crystal, symmetry, method, mean electron mass [m_e]
LaSb3S6, "P2_1/m, monoclinic", r2SCAN+rVV10, 0.53
WTeSe, "P-3m1, trigonal", r2SCAN+rVV10, 0.47
KCu2MoBr8, "P-1, triclinic", r2SCAN+U+rVV10, 6.20
Ca3ThZr2N6, "C2/m, monoclinic", r²SCAN, 0.39
NaAg2CuCl6, "P1, triclinic", r²SCAN, 2.70
LaBS3, "P2_1/m, monoclinic", r²SCAN, 1.10
KLi2Sb3S6, "C2/m, monoclinic", r²SCAN, 0.41
AcHgH2F8, "P-1, triclinic", r²SCAN, 20.00